Calculated properties

intermetallic Y₅IrZn₄ (space group #123) by r²SCAN => NN Y–Ir separation 2.98 angstrom, NN Y–Zn separation 3.05 angstrom
barium phosphide Ba₅P (space group #12) by r²SCAN => mean Bader effective charge Q_B of Ba 0.41 e, mean Bader effective charge Q_B of P -2.04 e